Calculated properties

monoclinic zirconium dioxide (space group #14), Cl_O–Nb_Zr, charge 0, spin 1, on the O site with 3 Zr at a mean 2.09 Å, about C1 symmetry, nucleus: O with 2 Zr at 2.04 to 2.08 Å and 1 Nb at 2.16 Å, 2.16 Å from the atom with the most spin; PBEsol on HSE06 geometries; isotropic ¹⁷O hyperfine coupling a: 2.76 MHz; axial ¹⁷O hyperfine coupling b (A∥ = a + 2b): -1.24 MHz; quadrupole coupling eQVzz/h of ¹⁷O: -1.92 MHz; net spin on the atom (in its Voronoi cell): 0.059 electrons
hafnium orthosilicate (HfSiO4) (space group #141), Ni_Hf, charge -1, spin 3/2, about Cs symmetry, nucleus: O with 1 Si at 1.62 Å, 1 Hf at 2.10 Å and 1 Ni at 2.13 Å, 2.13 Å from the atom with the most spin, mean of 2 alike; r2SCAN on HSE06 geometries (remark: in a test radical the isotropic part was over 25% off the all-electron value); isotropic ¹⁷O hyperfine coupling a: -20.3 MHz; axial ¹⁷O hyperfine coupling b (A∥ = a + 2b): -10.1 MHz
monoclinic hafnia, Mg_Hf–Y_Hf, charge 0, spin 1/2, about C1 symmetry, nucleus: O with 1 O at 1.32 Å, 1 Hf at 2.29 Å and 1 Mg at 2.30 Å, with the most spin; PBEsol on HSE06 geometries; isotropic ¹⁷O hyperfine coupling a: -17.6 MHz; axial ¹⁷O hyperfine coupling b (A∥ = a + 2b): -63.7 MHz; net spin on the atom (in its Voronoi cell): 0.367 electrons
corundum (aluminum oxide), N_O–Si_Al, charge +1, spin 1/2, about C1 symmetry, nucleus: O with 1 Si at 1.86 Å and 3 Al at 1.89 to 2.01 Å, 2.56 Å from the atom with the most spin; HSE06; isotropic ¹⁷O hyperfine coupling a: -8.01 MHz; axial ¹⁷O hyperfine coupling b (A∥ = a + 2b): -5.80 MHz; quadrupole coupling eQVzz/h of ¹⁷O: 2.77 MHz; field-gradient asymmetry η: 0.82; net spin on the atom (in its Voronoi cell): 0.031 electrons; net s spin on the atom (in its PAW sphere): 0.001 electrons